First-principles data

Crystal; Space group; Case; Functional; N(E) within ~0.4 eV of E_F [states/eV per atom]
cubic GeC₂P₄; Pn3̄m; -; r²SCAN; 0.902
orthorhombic V₄CoNi₃Si₄; Pmm2; at 8 GPa; BEEF-vdW; 0.644